Calculated properties

formula	system	method	remark	log10 of the desorption rate constant in s⁻¹ at 200 °C	log10 of the desorption rate constant in s⁻¹ at 300 °C	log10 of the desorption rate constant in s⁻¹ at 400 °C
Ru(Me-amd)2(CO)2 adsorbed on Al/Ru-terminated RuAl(110)	Me-amd: N,N'-dimethylacetamidinate	detailed balance with unit sticking on rev-vdW-DF2	this method missed its lab check on binding energies; some starts fell apart, so it may be short-lived	-20.0	-12.0	-6.5